Calculations on In₂NiZr₆ (P-62m) with HSE12 yield a density of electronic states g(E) within roughly 0.4 eV on either side of the Fermi level of 0.745 states/eV per atom. Calculations on CaNbO₃ (Imma) with DFT-LDA yield a density of electronic states g(E) within roughly 0.4 eV on either side of the Fermi level of 0.335 states/eV per atom. Calculations on HfSiTa (P4/nmm) with DFT (PBEsol) yield a density of electronic states g(E) within roughly 0.4 eV on either side of the Fermi level of 0.434 states/eV per atom. Calculations on ZrAgGa (Amm2) with mBEEF yield a density of electronic states g(E) within roughly 0.4 eV on either side of the Fermi level of 0.585 states/eV per atom. With HISS+SOC, we obtain for CMoN₂Ta₂ (Ama2) a density of electronic states g(E) within roughly 0.4 eV on either side of the Fermi level of 0.130 states/eV per atom. Calculations on AuCa₂CuSn₂Zn₄ (Amm2) with r2SCAN meta-GGA yield a density of electronic states g(E) within roughly 0.4 eV on either side of the Fermi level of 0.382 states/eV per atom, a VRH shear modulus G of 21.69 GPa, a polycrystalline Young's modulus (Hill) of 58.79 GPa, a highest Gamma-point phonon wavenumber of the calculated cell of 231.3 cm-1, an alloy formation enthalpy from the I4mm parent compounds CaAuZn₂Sn and CaCuZn₂Sn of -5.972 meV atom⁻¹ and an isotropic Poisson ratio (VRH) of 0.355. Calculations on C₄Ge₂Pb₃Sn₃ (Cm) with DFT (PBEsol) yield a density of electronic states g(E) within roughly 0.4 eV on either side of the Fermi level of 0.173 states/eV per atom, a VRH shear modulus G of 40.63 GPa, a polycrystalline Young's modulus (Hill) of 104.0 GPa, a highest Gamma-point phonon wavenumber of the calculated cell of 552.4 cm-1, an alloy formation enthalpy from the Imm2 parent compounds Pb₃C₂Ge and Sn₃C₂Ge of 3.853 meV atom⁻¹ and an isotropic Poisson ratio (VRH) of 0.280. With vdW-DF-C09, we obtain for Mg3Sc6Hf2Ti (Cmmm) a density of electronic states g(E) within roughly 0.4 eV on either side of the Fermi level of 1.091 states/eV per atom. With DFT (PBEsol), we obtain for AlGeMo₆ (Pm-3) a density of electronic states g(E) within roughly 0.4 eV on either side of the Fermi level of 0.460 states/eV per atom, a VRH shear modulus G of 132.2 GPa, a polycrystalline Young's modulus (Hill) of 337.0 GPa, a highest Gamma-point phonon wavenumber of the calculated cell of 353.1 cm-1, an isotropic Poisson ratio (VRH) of 0.275 and a polycrystalline longitudinal elastic wave velocity vl of 6.704 km/s. Calculations on CrMn₆Nb₄V (I4/mmm) with r2SCAN meta-GGA yield a density of electronic states g(E) within roughly 0.4 eV on either side of the Fermi level of 0.666 states/eV per atom, a highest Gamma-point phonon wavenumber of the calculated cell of 318.4 cm-1 and an alloy formation enthalpy from the P4/mmm parent compounds Nb₂VMn₃ and Nb₂CrMn₃ of -0.995 meV atom⁻¹. Calculations on TaAlSn (Imma) with vdW-DF-cx yield a density of electronic states g(E) within roughly 0.4 eV on either side of the Fermi level of 0.451 states/eV per atom. Calculations on CN₅Ti₆ (R32) with r2SCAN meta-GGA yield a density of electronic states g(E) within roughly 0.4 eV on either side of the Fermi level of 0.536 states/eV per atom, a spin polarization near EF of 45.59 % and a largest on-site spin moment of 0.402 μB. Calculations on Fe₂PdTi₃ (P4/mmm) with DFT (PBEsol) yield a density of electronic states g(E) within roughly 0.4 eV on either side of the Fermi level of 0.716 states/eV per atom. Calculations on Hf₂N₆NbZr₃ (P3m1) (on the lattice of Zr3Ti2NbN6) with DFT (PBEsol) yield a density of electronic states g(E) within roughly 0.4 eV on either side of the Fermi level of 0.316 states/eV per atom. Calculations on Co₂GeZn (Cmmm) with DFT (PBEsol) (remark: doubtful: it relaxed to a cell whose proportions differ from the given one's by over 8%) yield a density of electronic states g(E) within roughly 0.4 eV on either side of the Fermi level of 0.614 states/eV per atom and a highest Gamma-point phonon wavenumber of the calculated cell of 282.6 cm-1. Calculations on CuRh₂RuZr₈ (I4/mmm) with SOGGA11 yield a density of electronic states g(E) within roughly 0.4 eV on either side of the Fermi level of 0.823 states/eV per atom. Calculations on AsLa₆P₃Se₂ (C2) (+0.8% biaxial strain in the (100) plane) with DFT (PBEsol) yield a density of electronic states g(E) within roughly 0.4 eV on either side of the Fermi level of 0.343 states/eV per atom, an E_strain of 1.250 meV atom⁻¹ and a direction-averaged in-plane stress σip (positive for tension) of 0.918 GPa. With rSCAN, we obtain for ordered Pt₅In₀.₅Ga₀.₅ (C2/m) a density of electronic states g(E) within roughly 0.4 eV on either side of the Fermi level of 0.788 states/eV per atom. Calculations on C₃GeSiSn₅ (Cm) with HSE06 hybrid DFT yield a density of electronic states g(E) within roughly 0.4 eV on either side of the Fermi level of 0.059 states/eV per atom and an alloy formation enthalpy from the Imm2 parent compounds Sn₅GeSi₄ and Sn₅GeC₄ of 91.25 meV atom⁻¹. Calculations on AgCuS (C2/m) with SCAN+rVV10 yield a density of electronic states g(E) within roughly 0.4 eV on either side of the Fermi level of 0.151 states/eV per atom. Calculations on Pd8SnGe (C2/m) with HISS yield a density of electronic states g(E) within roughly 0.4 eV on either side of the Fermi level of 0.272 states/eV per atom and an alloy formation enthalpy from the Cmmm parent compounds Pd₄Sn and Pd₄Ge of 12.19 meV atom⁻¹. Calculations on Nb3Fe3Ni3InGa2 (Imm2) with MS-B86bl yield a density of electronic states g(E) within roughly 0.4 eV on either side of the Fermi level of 0.404 states/eV per atom, a spin polarization near EF of 19.99 % and a largest on-site spin moment of 1.449 μB. With r2SCAN meta-GGA, we obtain for AlMoNbTi₃ (I4/mmm) a density of electronic states g(E) within roughly 0.4 eV on either side of the Fermi level of 1.194 states/eV per atom. Calculations on Co₂PdPt (P4/mmm) with r2SCAN meta-GGA yield a density of electronic states g(E) within roughly 0.4 eV on either side of the Fermi level of 0.815 states/eV per atom, a spin polarization near EF of -66.81 %, a highest Gamma-point phonon wavenumber of the calculated cell of 251.6 cm-1 and a largest on-site spin moment of 2.215 μB. Calculations on AgAl (Pmma) with SOGGA yield a density of electronic states g(E) within roughly 0.4 eV on either side of the Fermi level of 0.211 states/eV per atom. With r2SCAN meta-GGA, we obtain for GaGd₃O (P-4m2) a density of electronic states g(E) within roughly 0.4 eV on either side of the Fermi level of 0.540 states/eV per atom, a VRH shear modulus G of 46.64 GPa, a polycrystalline Young's modulus (Hill) of 118.3 GPa, a C11 of 160.6 GPa, a C12 of 43.69 GPa and a C13 of 49.92 GPa. Calculations on HfS₈SnV₂ (P2/m) (on the lattice of SnHfNb2S8) with HSE06+D3(BJ) (remark: doubtful: the cell isn't fully relaxed) yield a density of electronic states g(E) within roughly 0.4 eV on either side of the Fermi level of 0.125 states/eV per atom, a spin polarization near EF of 43.06 % and a largest on-site spin moment of 1.175 μB. Calculations on P₃SbSi₄Ta₂V₂ (I4mm) with r2SCAN meta-GGA yield a density of electronic states g(E) within roughly 0.4 eV on either side of the Fermi level of 0.242 states/eV per atom, a highest Gamma-point phonon wavenumber of the calculated cell of 512.2 cm-1 and an alloy formation enthalpy from the P4mm parent compounds TaVSi₂Sb₂ and TaVSi₂P₂ of 81.32 meV atom⁻¹. With PBEsol+SOC, we obtain for MnPt₄ (I4/m) a density of electronic states g(E) within roughly 0.4 eV on either side of the Fermi level of 1.122 states/eV per atom, a largest on-site spin moment of 3.690 μB and a maximum on-site orbital magnetic moment (absolute value) of 0.041 μB. With r2SCAN meta-GGA, we obtain for C₄Mo₃Nb₅ (Cm) a density of electronic states g(E) within roughly 0.4 eV on either side of the Fermi level of 0.418 states/eV per atom, a highest Gamma-point phonon wavenumber of the calculated cell of 656.1 cm-1 and an alloy formation enthalpy from the P-3m1 parent compounds Mo₂C and Nb₂C of -23.49 meV atom⁻¹. With TPSS, we obtain for Al₄Mn (Im-3m) a density of electronic states g(E) within roughly 0.4 eV on either side of the Fermi level of 0.438 states/eV per atom and a largest on-site spin moment of 1.181 μB. With BEEF-vdW, we obtain for FeO₃V (R3c) a density of electronic states g(E) within roughly 0.4 eV on either side of the Fermi level of 0.980 states/eV per atom, a spin polarization near EF of 0.45 %, a largest on-site spin moment of 3.611 μB and an alloy formation enthalpy from the R-3c parent compounds Fe₂O₃ and V₂O₃ of -46.89 meV atom⁻¹.